La3Rh2In3 in P-62m, (10-10) surface, 19.8 Å film; HSE06 (remark: doubtful: it includes the strain energy of another functional's geometry); γ<sub>surf</sub>: 1.0 J m⁻²
ordered Ba<sub>0.25</sub>Ca<sub>0.75</sub>Se in P4/mmm, (110)-oriented surface, film thickness 15.3 Å; HSE06; γ<sub>surf</sub>: 0.3 J m⁻²
Zn<sub>2</sub>HgS<sub>3</sub> in Cmc2<sub>1</sub>, (010)-oriented surface, film thickness 10.2 Å; HSE06; γ<sub>surf</sub>: 0.4 J m⁻²
AlIn<sub>2</sub> in C2/c, (001)-oriented surface, film thickness 11.1 Å; HISS (remark: doubtful: it includes the strain energy of another functional's geometry); γ<sub>surf</sub>: 0.5 J m⁻²
Ga<sub>2</sub>Mo<sub>2</sub>Ti in P4/mbm, (100)-oriented surface, film thickness 10.0 Å; MACE-MPA-0 (machine-learned potential); γ<sub>surf</sub>: 2.4 J m⁻²
Co<sub>5</sub>Si in P4/mmm, (101)-oriented surface, film thickness 5.0 Å; r2SCAN; γ<sub>surf</sub>: 2.4 J m⁻²
CoNbB<sub>2</sub> in Pnma, (010)-oriented surface, film thickness 4.7 Å; r2SCAN; γ<sub>surf</sub>: 3.4 J m⁻²
hexagonal zirconium monoxide in P-62m, (10-10)-oriented surface, film thickness 16.7 Å; optB86b-vdW (remark: doubtful: it includes the strain energy of another functional's geometry); γ<sub>surf</sub>: 2.5 J m⁻²
Sn<sub>7</sub>In<sub>2</sub> in P-31m, (10-10)-oriented surface, film thickness 14.8 Å; PBEsol; γ<sub>surf</sub>: 0.5 J m⁻²
potassium manganese chloride in P4/mbm, (100)-oriented surface, film thickness 6.9 Å; PBEsol (remark: not the ground state); γ<sub>surf</sub>: 0.1 J m⁻²
B2 CdAg, (110)-oriented surface, film thickness 14.1 Å; LDA; γ<sub>surf</sub>: 1.0 J m⁻²
In<sub>3</sub>PtIr<sub>2</sub>Mg<sub>3</sub> in P-62m, (10-10)-oriented surface, film thickness 13.2 Å; PET-OMat-S (machine-learned potential); γ<sub>surf</sub>: 1.0 J m⁻²